Computed values

At the DFT-r2SCAN level, La5PdTe4 [I4/m] shows a magnetic moment of 0.00 μB per atom.
According to the study of adsorption in HSE06 (starting from r2SCAN's structures), the (112) surface of Cu3As [I4/mmm] has an adsorption energy of S by HSE06 of -0.75 eV.
At the r2SCAN+rVV10 level, ScK3Br6 [P21/c] shows a bulk modulus of 17 GPa.
At the DFT-r2SCAN level, TaTi2N3 [P-3m1] shows a density of 8.93 g/cm³, an energy above competing phases of 107 meV/atom, a cohesive energy of 6.92 eV/atom and a states at Fermi level of 0.43 per eV per atom.